DFT results

We ran r2SCAN on orthorhombic Zr₆NiIr₅ intermetallic [Immm] and found that its principal EFG component Vzz at the Ni site is -1.21 ×10²¹ V/m², its asymmetry parameter of the electric field gradient at Ni is 0.32, its magnitude of CQ(Ni) is 4.76 MHz and its highest NQR transition frequency for Ni is 2.42 MHz.